Formula; Space group; Functional; Result
KTaS5; P21/c, no. 14; r2SCANh; "calculated minimum direct band gap 2.47 eV; calculated electronic band gap Eg with SOC included 2.38 eV; ρ_calc 3.78 g cm⁻³; signed distance to the hull of all other phases (positive above) -6 meV/atom"
SrRu2O6; P-31m, no. 162; DFT-r2SCAN; net magnetic moment μ 0.00 μB per atom